DFT results

MgRh6Ni (C2/m) by OFR2 → electron spin polarization in an energy window around E_F -8.66 %, maximum site-projected spin moment 0.563 Bohr magnetons
nickel oxide (Fm-3m) by rVV10 (remark: not the ground state) → electron spin polarization in an energy window around E_F -3.02 %, maximum site-projected spin moment 1.490 Bohr magnetons; vs expt.: ordered moment = 1.8 μB (for Ni, antiferromagnetic)
ZrVMoN3 (I4mm), at the lattice parameters of ZrTiMoN3 by SCAN (remark: doubtful) → electron spin polarization in an energy window around E_F 5.45 %, maximum site-projected spin moment 1.988 Bohr magnetons
Mn2Ni3 (R-3m), under biaxial strain of -3.6% in the (10-10) plane by DFT (PBEsol) → electron spin polarization in an energy window around E_F -24.67 %, average in-plane stress (σ_xx + σ_yy)/2 (tensile > 0) -19.05 GPa